DFT results

Within DFT-HSE06, a (1 0 0) slab of monoclinic BaCa4Te5 in C2/m, monoclinic (t_film = 13.1 Å) is found to have an electron affinity of 3.39 eV.
Within BLYP, a (0001) slab of hexagonal LaH3O3 in P6_3/m, hexagonal (t_film = 9.5 Å) is found to have an electron affinity of 0.97 eV.
A (0 0 1) slab of cubic NbGaF6 in Fm-3m, cubic (t_film = 13.4 Å) was studied in DFT-HSE06, where its electron affinity equals 4.11 eV.
Within DFT (LDA), a (1 1 0) slab of cubic SrAuBi in F-43m, cubic (t_film = 12.5 Å) is found to have an electron affinity of 3.42 eV.
Within r²SCAN+SOC, a (11-20) slab of rhombohedral silver gallium telluride in R3m, rhombohedral (t_film = 4.4 Å) is found to have an electron affinity of 3.68 eV.
The (11-20) surface of NaLi4NBr2 in R-3m (5.7 Å film) was studied in MGGAC, where its electron affinity equals 1.11 eV.
A (1 0 0) slab of tetragonal In4GaAs5 in I-4, tetragonal (t_film = 19.0 Å) was studied in PBEsol+D3, where its electron affinity equals 3.93 eV.
Within rVV10, a freestanding sheet of rhombohedral LaH2Cl in R-3m, rhombohedral (3-layer-thick film) is found to have an electron affinity of 4.11 eV.
A (11-20) slab of trigonal CsRhSe2 in P-3m1, trigonal (t_film = 9.7 Å) was studied in rev-vdW-DF2, where its electron affinity equals 2.94 eV.
Within DFT-r2SCAN, a S_Se (q = 0) center (next to 1 Pt and 2 Sn) in a sheet of SnPtS2Se2 (cell size N_atoms = 36) (remark: doubtful) is found to have an electron affinity of 4.63 eV.
The (11-20) surface of InAlO3 in R3c (7.7 Å film) was studied in PBEsol+D3(BJ), where its electron affinity equals 4.70 eV.
A freestanding sheet of trigonal LaH2I in P-3m1, trigonal (1 layer thick) was studied in MS-PBEl, where its electron affinity equals 3.52 eV.
Within HSE06+D3, a freestanding sheet of rhombohedral InGeTe3 in R-3, rhombohedral (2-layer-thick film) is found to have an electron affinity of 4.22 eV.
A (10-11) slab of trigonal Sn3Sb2Se6 in P-31m, trigonal (t_film = 9.3 Å) was studied in DFT (LDA), where its electron affinity equals 3.85 eV.
Within vdW-DF-cx, the (100) surface of BaAg2SiSe2Te2 in C2 (7.3 Å film) is found to have an electron affinity of 3.36 eV.
Within DFT-r2SCAN, a freestanding sheet of silicon carbide is found to have an electron affinity of 2.31 eV.